crystal, symmetry, system, method, remark, result
ZrMn6Ge6, "P6/mmm, no. 191", "(10-11) surface plane, 7.7 Å slab", PET-OMat-S (machine-learned potential), -, specific surface energy 1.5 J m-2
Sr4CdInSnSi, "Cm, no. 8", -, r²SCAN, -, average nearest-neighbor distance around Si (CN = 2) 2.733 Å; average nearest-neighbor distance around Sn (CN = 2) 2.962 Å
SrMgPdSi2, I-4m2, "(100) surface, 6.3 Å film", r²SCAN+rVV10, -, workfunction 3.7 eV
SbH4Br, "P4/nmm, no. 129", -, HSE06+D3, doubtful: the differences between the cells may be largely numerical noise or rounding, incompressibility 17 GPa
MnCoCuAl, "F-43m, no. 216", -, MACE-MPA-0 (machine-learned potential), -, ΔH_mix relative to MnCo2Al (Fm-3m) and MnCu2Al (Fm-3m) 45.77 meV/atom
RbKSrCr2O8, "R3m, no. 160", -, revTPSS, doubtful: it includes the strain energy of another functional's geometry, formation energy -2.1 eV atom⁻¹
CsNa2TaSe3S, "Cm, no. 8", -, WC, doubtful: it includes the strain energy of another functional's geometry, formation energy -1.1 eV atom⁻¹
LaMn4Al8, "I4/mmm, no. 139", "neutral Mn self-interstitial (Mn_i), relative to the pure elements, supercell of 26 atoms", PBEsol, not the ground state; doubtful, E_f 1.8 eV
Au5AgSi, P4/mmm, "neutral Ag interstitial, 28-atom cell", r²SCAN, -, largest displacement magnitude among host-lattice atoms 0.220 Å
K2CuVSe4, "Fddd, no. 70", "(100) surface plane, 6.9 Å slab", PBEsol, doubtful, specific surface energy 0.8 J m-2
SrCuNiP2, "I-4m2, no. 119", -, rMS-RPBEl, -, average DOS within approximately ±0.2 eV of the Fermi level 0.306 states/eV per atom
Mg3Zn4O7, "C2, no. 5", "N dopant on an O site (N_O) (site 3 of 4), 1-in-14 replacement", r²SCAN, -, substitution energy E_sub 5.3 eV
Mg3Nb6O11, "P-3m1, no. 164", "Pb dopant on a Nb site (Pb_Nb), 1-in-12 replacement", PBEsol, "doubtful: the moment doesn't fit the electron count, so bands are partly filled on this k-mesh", calculated E_gap (HOMO-LUMO) 0.000 eV
Ca3Al2Si2, "Immm, no. 71", "(010) surface plane, 4.5 Å slab", HSE06, -, average DOS within approximately ±0.2 eV of the Fermi level 0.626 states/eV per atom
PtNi3Cu2Al4, "P3m1, no. 156", "(11-20) surface plane, 6.0 Å slab", r²SCAN, -, average nearest-neighbor distance ⟨dNN⟩ 2.385 Å; vertical distance between the film's topmost and bottommost nuclei 4.126 Å; shortest nearest-neighbor distance 2.336 Å
BaSrMg4, F-43m, "neutral Sr vacancy, 24-atom cell", r²SCAN, -, average outward displacement of the defect's nearest neighbors 0.014 Å; largest displacement magnitude among host-lattice atoms 0.225 Å
BaZnAlSi2, "I-4m2, no. 119", "neutral Al monovacancy (V_Al), supercell size: 25 atoms", r²SCAN, -, average DOS within approximately ±0.4 eV of the Fermi level 0.285 states/eV per atom
ordered In0.125Ga0.875P0.25As0.75, "Cm, no. 8", -, M06-SX, -, calculated widest gap in the density of states around EF 1.318 eV; calculated E_gap (HOMO-LUMO) 1.318 eV
ordered RuCl2.5I0.5, "Amm2, no. 38", -, PBEsol, -, average DOS within approximately ±0.4 eV of the Fermi level 0.707 states/eV per atom
Ti2TaSi4Ge2, "C2, no. 5", -, HSE06, -, formation energy -0.5 eV atom⁻¹
LuH2O2Cl, "P21/m, no. 11", "(010) surface plane, 5.2 Å slab", PBEsol, -, specific surface energy 0.6 J m-2
Ta2WVS8, Imm2, -, rVV10, -, average DOS within approximately ±0.4 eV of the Fermi level 0.571 states/eV per atom
alpha-TeO2, P41212, "(100) surface, 12.1 Å film", HSE03, -, VBM depth below vacuum 6.3 eV
CePt2, "Fd-3m, no. 227", "Ni dopant on a Pt site (Ni_Pt), 1-in-16 replacement", PBEsol, -, average DOS within approximately ±0.4 eV of the Fermi level 2.647 states/eV per atom; spin polarization near the Fermi level 38.13 %; total magnetic moment per cell 4.136 μB; max. atomic spin moment ms 0.525 μB
BaMoO4, "C2/c, no. 15", -, PBEsol, -, photon energy at which the absorption coefficient reaches 10 μm⁻¹ 4.236 eV; spectral reflectance at 589 nm 14.43 %; refractive index n (λ = 589 nm) 2.225; Im(ñ) at 589 nm 0.000; refractive index n (λ = 193 nm) 2.348; Im(ñ) at 193 nm 0.753
AuInSn, "P63mc, no. 186", "Zn dopant on an Au site (Zn_Au), 1-in-8 replacement", MS-B86bl, -, average DOS within approximately ±0.4 eV of the Fermi level 0.399 states/eV per atom
TaFe, "Pm-3m, no. 221", "(110) surface plane, 6.4 Å slab", r²SCAN, doubtful, local orbital moment on the most magnetic species 0.042 μB
AmI2, P21/c, "(001) surface, 7.6 Å film", HISS, -, max. atomic spin moment ms 6.727 μB
Y6In2N, "Fm-3m, no. 225", "(111) surface plane, 16.6 Å slab", r²SCAN+D3(BJ)-ATM, -, workfunction 3.6 eV
Ti5MoZn4, P4/mmm, "(110) surface, 4.5 Å film", HISS, -, average DOS within approximately ±0.2 eV of the Fermi level 0.460 states/eV per atom
In5AlP4Sb2, P1, "Ru substituting for In (site 1 of 5), 1 in 20", SG4, doubtful: it includes the strain energy of another functional's geometry, substitution energy E_sub 1.0 eV
BaLaTe2, "R3m, no. 160", "neutral Ba monovacancy (V_Ba), supercell size: 28 atoms", r²SCAN, -, average DOS within approximately ±0.4 eV of the Fermi level 0.529 states/eV per atom